First-principles data

| Compound | Case | Method | Remark | Result |
|---|---|---|---|---|
| 2×2 adatom structure of clean Si(111) | reaction SiH4(g) → SiH3* + H* (dissociative adsorption; SiH3 goes to the Si rest atom and H to the Si adatom) at an adatom and the nearest rest atom (bare Si and bare Si), 1.54 nm² simulation cell | RPBE//r2SCAN+rVV10 | r2SCAN+rVV10 missed its lab check on barriers | transition-state energy relative to the adsorbed state 0.74 eV; ΔE‡ measured from the infinitely separated reactants 0.87 eV; reverse activation barrier E$_a$(rev) 2.21 eV; energetic span of the reaction path (largest rise from any state to a later one) 0.87 eV |
| OH-terminated SiO$_2$(101) (α-cristobalite, single silanols, 4.9 OH nm⁻²) | etch step (*O)3SiF + NH3(g) → (*O)2SiF(NH2) + *OH (NH3 breaking the Si-O back bond), lateral cell size: 1.63 nm² | RPBE//r2SCAN+rVV10 | r2SCAN+rVV10 missed its lab check on barriers; a higher saddle may lie on the way | intrinsic activation barrier (referenced to the adsorbed reactants) 1.92 eV; transition-state energy minus the sum of the isolated reactant energies 1.45 eV; backward barrier 0.73 eV |
| β-Si$_3$N$_4$(0001) surface with 6.0 NH$_2$ and 6.0 NH groups per nm² | etch step (*N)SiF3 + NH3(g) → *NH + SiF3(NH2)(g) (NH3 breaking the last Si-N back bond; once the site has reacted with 2 HF), in-plane supercell area: 1.50 nm2 | ωB97M-V//r2SCAN+rVV10 | r2SCAN+rVV10 missed its lab check on barriers; a higher saddle may lie on the way; the saddle covers only a later part of the step | ΔE‡ relative to the adsorbed state 1.09 eV; relative energy of the transition state, with the separated reactants as zero 0.53 eV |
| otherwise H-terminated Si(001)-(2×1) | reaction SbH3(g) → SbH2* + H* (dissociative adsorption; SbH2 goes to the Ge atom and H to the Si atom) at the two atoms of one dimer (bare Si and bare Ge), 2.36 nm² simulation cell | rev-vdW-DF2//r2SCAN+rVV10 | r2SCAN+rVV10 missed its lab check on barriers | transition-state energy relative to the adsorbed state 0.28 eV; ΔE‡ measured from the infinitely separated reactants -0.45 eV; reverse activation barrier E$_a$(rev) 1.81 eV |